{"compound": "amorphous In-Ga oxide (In:Ga = 2:1)", "system": "O atom (bonded to 3 In and 1 Ga; 2.76 Å from the defect) at an O vacancy holding two H (charge +2; as one H on metal and a hydroxyl; the missing O was bonded to 1 In and 2 Ga; nearest metals Ga at 2.0 Å, Ga at 2.1 Å, In at 2.4 Å, In at 3.0 Å and Ga at 3.7 Å)", "method": "LAK on r2SCAN geometries", "remark": "such values missed their lab check; a learned potential made the glass", "C_Q (e²qQ/h) of ¹⁷O [MHz]": -2.80}